At the r²SCAN level, Mg2Sc3MnS8 in R-3m shows a net moment of 0.29 μB/atom.
According to HSE, UCu2P2O10 in C2/m ((010) biaxial strain, ε = +1%) has a net moment of 0.00 μB/atom.
According to PBEsol+SOC, BaSrCo4O8 in P-3 has a net moment of 0.00 μB/atom.
At the DFT-LDA level, Fe9Co2Mn in P4/mmm shows a net moment of 2.22 μB/atom.
According to mBEEF, FeMoB2 in Amm2 has a net moment of 0.54 μB/atom.
According to PBEsol+SOC, HfFe2Al in Fm-3m (ε_[110] = -2%, uniaxial) has a net moment of 0.22 μB/atom.
According to HSE, Ni7Cu2 in P-31m (at 12 GPa) (remark: doubtful: the cell isn't fully relaxed) has a net moment of 0.61 μB/atom.
According to HSE, Mn2FePtNi8 in Cm ((100) in-plane biaxial strain of +1.6%, no out-of-plane cell relaxation) has a net moment of 1.44 μB/atom.
At the MS-PBEl level, V6AlGa in P-4m2 shows a net moment of 0.36 μB/atom.
At the HSE12s level, UPdAs2 in P4/nmm shows a net moment of 0.00 μB/atom.
According to r²SCAN, Pt12CoNi2 in I4/m has a net moment of 0.56 μB/atom.
At the GGA-PBEsol level, CoCr2Se4 in C2/m ((001) biaxial strain, ε = +3%) shows a net moment of 1.00 μB/atom.
According to GGA-PBEsol, BaMoAsO6 in P312 has a net moment of 0.01 μB/atom.
According to GGA-PBEsol, Ir3Fe3Pd in Cmcm (under 3 GPa pressure) has a net moment of 0.00 μB/atom.
At the r2SCAN+SOC level, Mn3Ir in Pm-3m shows a net moment of 3.13 μB/atom.
According to GGA-PBEsol, Fe5GaAl2 in P4/mmm has a net moment of 0.55 μB/atom.